Computed values

r²SCAN predicts that MnPd2O6 (space group Pnnm) has a Curie Weiss temperature of -9.6 K.
r²SCAN+U gives GaCrF4 (space group #15) a Curie Weiss temperature of -14 K.